First-principles data

In the lab, BP (F-43m) shows a Debye temperature of 985 K. Within PBEsol, wurtzite BP (space group P6_3mc) is found to have an aggregate shear-wave velocity VS of 7.382 km/s and an elastic Debye temperature θD of 1066 K.